First-principles data

Compound  Case  Functional  Remark  Result
rebonded SB steps on clean Si(001)-(2×1)  reaction Ge2H6(g) → Ge2H5* + H* (dissociative adsorption) at two neighbouring rebonded atoms at a step's foot (bare Si and bare Si), 4.73 nm² cell  transition-state theory on RPBE//r²SCAN+rVV10  r2SCAN+rVV10 missed its lab check on barriers; the steps were kept buckled, though a level form with spins is lower in some methods  log rate (base 10, s⁻¹ per free site) with the gas at 1 Torr as the initial state, at 800 °C 0.0; log rate (base 10, s⁻¹ per free site) with the gas at 1 Torr as the initial state, at 1000 °C 0.3
a-SiO2 with 4.1 OH/nm²  etch step (*O)2SiF2 + HF(g) → (*O)SiF3 + *OH (HF breaking the Si-O back bond, with a neighbouring group of the surface as the proton's relay; once the site has reacted with 1 HF), at a site where one Si atom starts bonded to F at 1.57, F at 1.57, O at 1.61, O at 1.61 Å, 1.45 nm² cell  transition-state theory on rev-vdW-DF2//r²SCAN+rVV10  r2SCAN+rVV10 missed its lab check on barriers; a higher saddle may lie on the way; one patch of a glass that a learned potential made; one site of one small amorphous model; the surface is metastable, as it has a lower form  lg(r/s⁻¹) per free surface site at 250 °C, starting from the gas at a pressure of 1 Torr -8.9; lg(r/s⁻¹) per free surface site at 600 °C, starting from the gas at a pressure of 1 Torr -4.7; log10(k/s⁻¹) from the adsorbed state at 25 °C -18.8; log10(k/s⁻¹) from the adsorbed state at 250 °C -5.9; log10(k/s⁻¹) from the adsorbed state at 600 °C 0.9